First-principles data

Formula  Space group  Case  Theory  Change in volume [%]
ZnCu2SnO4  P4mm  at 4.5 GPa  rev-vdW-DF2  -11.20
Li2Be2CTe  P4mm  at 5 GPa  PBE  -7.870
BaSrTi2O6  P4/mmm  at 3 GPa  PBE  -1.717
ordered Ba0.5Ca0.5TiO3  P4/mmm  at 4 GPa  r²SCAN  -2.037
Hf5NbCN5  P3m1  at 8 GPa  PBE  -2.787
CdSnPSb  R3m  at 2 GPa  PBEsol  -3.680
Sb4Al2P3As3  P3m1  at 1 GPa  PBE+D3(BJ)  -4.570
ordered Zr0.5Ti0.5S2  P-4m2  at 2 GPa  PBEsol  -1.873
ordered Mg0.5Zn0.5O  P3m1  at 6 GPa  PBEsol  -4.094
CuNiSeTe  R3m  at 8 GPa  PBEsol  -6.324
HfSiC2  R3m  at 6 GPa  PBE  -3.428
PtCuAl4  P4/mmm  at 6 GPa  PBE  -4.993
hexagonal rhenium diboride  -  at 4 GPa  r²SCAN  -1.106
Pb3HgMgTe5  R3m  at 4 GPa  PBE  -7.805
GeBi2S2Te2  R3m  at 1.5 GPa  rVV10  -3.587
ordered ZnS0.75Se0.25  P3m1  at 1.5 GPa  PBEsol  -1.910